PET-OMat-S (machine-learned potential) predicts that a neutral Ti vacancy (site 2 of 2) in Ti3PtSe6 (space group R-3) (30-atom cell, from the pure elements) has a formation energy of 3.19 eV. HSE06 hybrid DFT gives a neutral missing Zr atom (v(Zr)) (15-fold site) in Zr₃AlS (space group #63) (30-atom cell, from the pure elements) (remark: doubtful: it includes the strain energy of another functional's geometry) a formation energy of 3.07 eV. OFR2 gives neutral antisite Au on the Pt sublattice (Au(Pt)) in PtAu₄ (space group #87) (30-atom cell, Pt-rich) (remark: doubtful: it includes the strain energy of another functional's geometry) a formation energy of -0.22 eV. HSE06 hybrid DFT predicts that a neutral Sb vacancy in In3AlAs2Sb2 (space group Amm2) (32-atom cell, from the pure elements) (remark: doubtful: it includes the strain energy of another functional's geometry) has a formation energy of 2.72 eV.